Computed values

Calculations on the reaction Si-O + CH3OH → Si-OCH3 + H-O of one molecule with one Si-O bond in amorphous silicon oxycarbide with 9% C and no H (modelled as Si42C10O64) (mean over 3 typical bonds) with r2SCAN on r2SCAN+rVV10 geometries (remark: the same calculation in r2SCAN+rVV10 missed its lab check on reaction energies; the glass is a bond-switching model) yield a reaction energy ΔE referenced to the isolated molecule and the bare glass, negative if favorable of 1.00 eV. Calculations on the reaction Si-CH3 + HBr → Si-Br + CH4 of one molecule with one Si-CH3 bond in porous organosilicate glass (SiCOH) with two methyl groups to three Si (modelled as Si27C18O45H54) (at one 1.84 Å bond picked as typical, with the attacked Si bonded to 3 O and 1 C, and the leaving C to 3 H and 1 Si at angles of 110°, 111° and 111° to the bond) with r2SCAN on r2SCAN+rVV10 geometries (remark: the same calculation in r2SCAN+rVV10 missed its lab check on reaction energies; the glass is a bond-switching model) yield an energy change on reaction (starting from the free gas and the empty glass, by-product lost to the gas phase, negative if energetically favoured) of -0.95 eV. Calculations on the surface reaction CH₃CNCH₃* → CH₃CNCH₂* + H* over θ-CuAl₂(101) (Al/Cu termination) with r2SCAN+rVV10//rev-vdW-DF2 (remark: not checked against measurements) yield a reaction energy relative to isolated adsorbed species, without coadsorbate interactions of 0.28 eV. With rev-vdW-DF2, we obtain for the TaN(101̄1) surface reaction CH₂OH* → HCHO* + H* (ε phase, N-terminated slab) (remark: not checked against measurements) a reaction energy relative to isolated adsorbed species, without coadsorbate interactions of -1.82 eV. Calculations on the reaction H* + H* → H2(g) (recombinative desorption) at two bonded surface atoms (Ga-H and N-H) on otherwise bare GaAs(110) (1.35 nm² cell) with RPBE//r2SCAN+rVV10 (remark: not checked against measurements) yield an energy change of reaction, final state = separated products of 0.89 eV, a ΔE_rxn (adsorbed products, before desorption) of 0.95 eV and an energy of desorption of the gaseous product of -0.06 eV. With optB88-vdW//rev-vdW-DF2, we obtain for the O-transfer step from adsorbed CHCHCCHCHCHCO to the Rh(100) surface, CHCHCCHCHCHCO* → CHCHCCHCHCHC* + O* (remark: not checked against measurements) a reaction energy relative to isolated adsorbed species, without coadsorbate interactions of 0.37 eV. With RPBE//r2SCAN+rVV10, we obtain for the etch step *YF + HF(g) → *YF-F + H (on 1 O), where F is shared with Y and Y (HF splitting its H-F bond) on Y₂O₃(111) (bixbyite, fluorinated, 3.1 bridging F/nm²) (at a site with one Y that starts bonded to O at 2.21, O at 2.27, O at 2.30, O at 2.32, O at 2.34 and F at 2.40 Å, 1.94 nm² cell) (remark: not checked against measurements) an energy of the product state with respect to the non-interacting reactants of -1.02 eV. Calculations on the reaction Sr-O + H2 → Sr-H + H-O of one molecule with one Sr-O bond in amorphous SrTiO3 (at one 2.48 Å bond picked as typical, with the attacked Sr bonded to 6 O, and the leaving O to 1 Ti and 3 Sr at angles of 99°, 110° and 149° to the bond) with rev-vdW-DF2 on r2SCAN+rVV10 geometries (remark: the same calculation in r2SCAN+rVV10 missed its lab check on reaction energies; a learned potential made the glass; other bonds change too; the search is unsure in glasses with a metal; reducing the cations instead may be far more favourable; the attacked bond doesn't fully break) yield a reaction energy ΔE referenced to the isolated molecule and the bare glass, negative if favorable of 1.03 eV. Calculations on the etch step *HfCl2 + HCl(g) → *HfCl2-Cl + H (on 1 O), where Cl is shared with Hf (HCl splitting its H-Cl bond; once the site has reacted with 2 HCl) on bare monoclinic HfO2(001) (1.06 nm² cell) with HSE06-D3(BJ)//r2SCAN+rVV10 (remark: not checked against measurements; the surface is metastable, as it has a lower form) yield a reaction energy ΔE_r from the isolated reactants to the product of -1.09 eV. With RPBE//rev-vdW-DF2, we obtain for the dissociation of Ir(cyclo[C(CH₂)CHCHCHCH])(COD)* into Ir(COD)* and cyclo[C(CH₂)CHCHCHCH]* on the Ir(100) surface (cod: 1,5-cyclooctadiene) (remark: this method puts whole depositions too far uphill; an adsorbate's ring lies on the surface, and has nearly left its metal) a reaction energy relative to isolated adsorbed species, without coadsorbate interactions of -1.69 eV. With rev-vdW-DF2 on r2SCAN+rVV10 geometries, we obtain for the reaction Si-C + HBr → Si-Br + H-C of one molecule with one Si-C bond in non-crystalline SiOCN with 11 atom % H (represented by Si₄₀O₄₀N₁₈C₁₀H₁₄) (at one 1.88 Å bond picked as typical, with the attacked Si bonded to 2 O, 1 N and 1 C, and the leaving C to 2 H and 2 Si at angles of 106°, 106° and 129° to the bond) (remark: the same calculation in r2SCAN+rVV10 missed its lab check on reaction energies; the glass is a bond-switching model) a reaction energy ΔE referenced to the isolated molecule and the bare glass, negative if favorable of 1.10 eV. Calculations on the reaction O-H* + MgCp2 → O-Mg(C5H5)* + CpH (first ligand exchange) on hydroxylated ZrO₂(1̄11) of the monoclinic phase, with 4.5 bridging OH groups per nm² (1.33 nm² cell) with HSE06-D3(BJ)//r2SCAN+rVV10 (remark: not checked against measurements) yield an energy of reaction ΔE_r (reactants and products both separated) of -0.72 eV, an overall reaction energy at the most favourable site found (isolated reactants → isolated products) of -1.61 eV, an energy of the adsorbed products relative to the separated reactants, prior to desorption of -1.67 eV and a volatile by-product desorption energy of 0.96 eV. With RPBE//rev-vdW-DF2, we obtain for CH₃CH₂OH* → CH₂CH₂OH* + H* on Mo(110) precovered with 8.9 Cl/nm² (1.12 nm² cell) (remark: not checked against measurements; the layer rearranges into a higher form than its reference, and a lower one may exist) a reaction energy relative to isolated adsorbed species, without coadsorbate interactions of 2.28 eV. With RPBE//rev-vdW-DF2, we obtain for the reaction Al(C2H5)2F* → Al(C2H5)F* + C2H5* on Al-terminated NiAl(100) (remark: this method puts whole depositions too far uphill) a reaction energy relative to isolated adsorbed species, without coadsorbate interactions of -0.74 eV. Calculations on the reaction Ti(CH3)2Cp2* → Ti(CH3)Cp2* + CH3* on N/Ti-terminated TiN(100) with RPBE//rev-vdW-DF2 (remark: this method puts whole depositions too far uphill) yield a reaction energy relative to isolated adsorbed species, without coadsorbate interactions of 0.65 eV. With rev-vdW-DF2, we obtain for *SiBr₂CH₃ → *CH₃ + *SiBr₂ on the Si-terminated (110) facet of Mo₅Si₃ (remark: not checked against measurements) a reaction energy relative to isolated adsorbed species, without coadsorbate interactions of -0.17 eV.